{"compound": "aluminum–cobalt neutral-atom pair in isolation", "system": "lowest electronic state found, relative to the separate atoms", "method": "scalar-relativistic CCSD(T)", "remark": "not checked against measurements", "interaction energy (0.15 Å apart) [eV]": 11781.0, "interaction energy (0.2 Å apart) [eV]": 6740.7, "interaction energy (0.25 Å apart) [eV]": 4306.1, "interaction energy (0.3 Å apart) [eV]": 2826.3, "interaction energy (0.35 Å apart) [eV]": 1901.4, "interaction energy (0.4 Å apart) [eV]": 1324.0}
{"compound": "Si(100)-(2×1), with one Cl on each dimer atom", "system": "etch step (*Si)2(*SiCl)Si• + COF2(g) → (*Si)2(*SiCl)SiF + COF(g) (the dangling bond taking F from COF2), 1.18 nm² cell", "method": "RPBE//r2SCAN+rVV10", "remark": "r2SCAN+rVV10 missed its lab check on barriers; semilocal DFT tends to lower or remove radicals' barriers", "transition-state energy (relative to the separated reactants) [eV]": 1.08, "reverse barrier (from the adsorbed products) [eV]": 1.45}
{"compound": "pristine ruthenium (0001) substrate", "system": "O atom (in CO; bonded to C) of the adsorbed product of the step Ni(CO)4 → Ni(CO)3* + CO*, coverage 0.99 per nm²", "method": "RPBE ΔSCF on r2SCAN+rVV10 geometries", "remark": "its lab check passed, but had no case like this; the product may have lower forms", "core-level O 1s binding energy (from the Fermi level, calibrated to one measured line) [eV]": 531.67}
{"compound": "amorphous In-Zn oxide (In:Zn = 2:1)", "system": "In atom (bonded to 5 O at 2.08 to 2.25 Å), defect-free, quenched sample 2", "method": "HSE06 on r2SCAN geometries", "remark": "such values missed their lab check, which had only other elements; a learned potential made the glass", "quadrupole coupling C_Q of ¹¹⁵In [MHz]": 203}
{"compound": "pristine copper (111) substrate", "system": "surface Cu atom (bonded to 9 Cu, and to F of the adsorbate; 0.1 Å above the adsorbate-free surface's top heavy atom) beside intact adsorbed AlMe2F, coverage 1.14 per nm²", "method": "r2SCAN+rVV10", "shortest bond length Cu-Cu [Å]": 2.53, "longest bond length Cu-Cu [Å]": 2.55, "bond length Cu-F (to the adsorbate) [Å]": 2.17}
{"compound": "h-BN", "space_group": "P63/mmc", "system": "Sc on B's site", "method": "HSE06", "zero phonon line (hole capture at charge -1) [eV]": 5.01, "relaxation energy (hole capture at charge -1) [eV]": 0.96, "mean phonon energy (hole capture at charge -1) [meV]": 109, "lower bound on the Huang Rhys factor (hole capture at charge -1)": 8.8, "classical barrier to nonradiative capture (hole capture at charge -1) [eV]": 4.24, "emission peak if radiative (hole capture at charge -1) [eV]": 4.05}
{"compound": "amorphous HfO₂ with 6.7 OH/nm²", "system": "reaction O-H* + HfCp(NMe2)3 → O-Hf(C5H5)(NMe2)2* + HNMe2 (HfCp(NMe2)3 = (cyclopentadienyl)tris(dimethylamido)hafnium) at a full inhibitor layer of hexanethiol (bound by HexSH + OH* → C6H13S* + H2O; 4.2 per nm²), 1.19 nm² cell, gas at 10 Pa", "method": "transition-state theory on ωB97M-V//r2SCAN+rVV10", "remark": "not checked against measurements; from a constrained structure, not a true saddle; one patch of a glass that a learned potential made; with estimated vibrations", "log10 of the rate constant of the reaction from the adsorbed state in s⁻¹ (250 °C)": -38.6}
{"compound": "amorphous Si3N4 with 4.3 NH2 and 4.3 NH per nm²", "system": "reaction N-H* + HfCp(NMe2)3 → N-Hf(C5H5)(NMe2)2* + HNMe2 (HfCp(NMe2)3 = (cyclopentadienyl)tris(dimethylamido)hafnium) at a full inhibitor layer of 1,2,4-triazole (bound by triazole + NH2* → C2H2N3* + NH3; 3.4 per nm²), less one molecule per cell,, 1.16 nm² cell", "method": "r2SCAN+rVV10", "remark": "not checked against measurements; a lower path may exist; an unconfirmed saddle; its edge-sharing tetrahedra may be unusually reactive; one patch of a glass that a learned potential made; the slab has a lower form", "transition-state energy (relative to the separated reactants) [eV]": 0.22, "activation barrier (from the adsorbed state) [eV]": 1.37, "shift of the transition-state energy by the inhibitor (inhibited less uninhibited surface, each at its best site) [eV]": 0.70}
{"compound": "polar Pca2₁ phase of HfO₂ with 3.12 cat.% Mg and compensating vacancies on 1.56% of O sites", "system": "(111) film at -1% biaxial strain, one quasi-random Hf31MgO63 cell, uniform polarization reversal with the polar and spacer layers swapping roles", "method": "r2SCAN+rVV10", "mean travel of the anions relative to the cations [Å]": 0.563, "effective charge of an anion over its travel [e]": -1.95}
{"compound": "monoclinic Ga₂O₃ (β phase, C2/m) with a substitutional Ge density of 9.5×10²⁰/cm³ (2.5% of the Ga lattice sites)", "system": "periodic array of neutral dopants, site beside 4 O, at the undoped r2SCAN lattice, site symmetry m, no spin-orbit coupling", "method": "HSE06 on r2SCAN geometries", "remark": "not checked against measurements; another form is close in energy, and other methods may prefer it", "Fermi level above the conduction band edge [eV]": 1.061}
{"compound": "amorphous InGaZnO₄", "system": "Zn atom (bonded to 5 O; 3.98 Å from the defect) at an O vacancy (charge 0; the missing O was bonded to 3 In and 1 Ga; nearest metals Ga at 1.4 Å, In at 1.9 Å, In at 2.2 Å, In at 2.6 Å and Ga at 3.4 Å)", "method": "HSE06 on r2SCAN geometries", "remark": "such values missed their lab check; a learned potential made the glass", "quadrupole coupling C_Q of ⁶⁷Zn [MHz]": 14.1}
{"compound": "clean Ru(0001) vs. amorphous HfO₂ with 6.7 OH/nm²", "system": "initial uptake of HfI4 after the inhibitor butanal (100 Pa; a full layer wherever it stays), precursor at 10 Pa", "method": "transition-state theory on r2SCAN+rVV10 (no better than guessing on published processes)", "remark": "this method missed its lab check on sticking probabilities; first steps on ideal surfaces, not a film's selectivity; one patch of a glass that a learned potential made; this approach missed its lab check on selectivity; uptake on HfO2 is rough; uptake on Ru(0001) is rough", "log10 of the uptake rate on Ru(0001) over that on HfO2 (150 °C)": -2.5, "log10 of the uptake rate on Ru(0001) over that on HfO2 (250 °C)": -3.0}
{"compound": "Zn/Si co-doped zinc-blende GaN (12.5% Zn and 12.5% Si, as fractions of cation sites)", "system": "stress-free, one quasi-random Ga36Zn6Si6N48 cell", "method": "r²SCAN", "remark": "not checked against measurements", "energy relative to the wurtzite phase [meV per formula unit]": -27.3}
{"compound": "the asymmetric 48.2° grain boundary (5 -7 1)/(-1 -1 1) (Σ15) in fluorite NiSi2", "method": "r²SCAN", "radius of the largest interstitial hole, to the nearest nucleus [Å]": 2.56}
{"compound": "amorphous MoO3 with 4.1 OH per nm² (a model of molybdenum's native oxide)", "system": "reaction O-H* + MoCl5 → O-MoCl4* + HCl at a full inhibitor layer of aniline (bound by aniline + OH* → C6H6N* + H2O; 2.7 per nm²), 1.46 nm² cell, gas at 10 Pa", "method": "transition-state theory on HSE06-D3(BJ)//r2SCAN+rVV10", "remark": "not checked against measurements; a higher saddle may lie on the way; a structure isn't fully relaxed; from a constrained structure, not a true saddle; one patch of a glass that a learned potential made; with estimated vibrations", "log10 of the net rate per site in s⁻¹, ignoring competing reactions (250 °C)": 3.5, "log10 of the net rate per site in s⁻¹, ignoring competing reactions (400 °C)": 2.7, "log10 of the net rate per site in s⁻¹, ignoring competing reactions (550 °C)": 2.2}
{"compound": "a parallel bilayer of HfS2 with its upper layer shifted 1/6 of the cell's long diagonal from AbC CaB stacking", "system": "sites lettered from the bottom, anions in capitals, AbC AbC is at 1/3", "method": "r2SCAN+rVV10", "remark": "not checked against measurements", "energy relative to AbC AbC stacking [meV per unit cell]": 46.39, "interlayer spacing between the facing atomic planes [Å]": 3.356}